| Formula | System | Functional | Remark | ⁶⁷Zn quadrupolar coupling constant C_Q [MHz] | Quadrupole asymmetry parameter η |
|---|---|---|---|---|---|
| amorphous In-Ga-Zn oxide (In:Ga:Zn = 3:1:1) | Zn atom (neighbours O at 1.94, 2.00, 2.15 and 2.17 Å; H at 1.68 Å; nearest metal In at 2.88 Å; 1.45 Å from the defect) at an O vacancy holding one H (charge +1; as H on metal; the missing O was bonded to 2 In and 2 Zn; nearest metals Zn at 1.5 Å, In at 2.2 Å, In at 2.3 Å, Zn at 2.3 Å and Zn at 3.4 Å) | HSE06 on r2SCAN geometries | such values missed their lab check; a learned potential made the glass | -13.1 | 0.69 |